r2SCAN with HSE06 band edges predicts that Au on Si's site in zinc-blende GeSi in F-43m (remark: unreliable, as a larger cell changes the relaxation energy greatly) has a mean phonon energy (hole capture at charge -1) of 29 meV.